DFT results

Ga3AlP4 in P-43m, ruthenium interstitial defect (Ru_i), an ordered alloy
functional: DFT-HSE06
nearest-neighbour Ru–Al distance, charge state +2: 2.52 Å
nearest-neighbour Ru–Al distance, charge state +1: 2.49 Å
nearest-neighbour Ru–Al distance, charge state 0: 2.46 Å
nearest-neighbour Ru–P distance, charge state -1: 2.44 Å
nearest-neighbour Ru–P distance, charge state -2: 2.47 Å